Calculations on cobalt at the hafnium position (CoHf) in tetragonal HfO2 (12.5% Co) with HSE06 yield a cell parameter a of 3.586 angstrom, a cell parameter along the c axis of 5.071 angstrom, an average distance from the impurity site to the 4 nearest atoms of 1.834 angstrom and a change in average atomic volume of -1.665 %.

With r2SCAN, we obtain for Cd3HgS3Te (Pmm2) a cell parameter a of 4.303 angstrom, a unit-cell parameter b of 4.308 angstrom and a cell parameter along the c axis of 11.97 angstrom.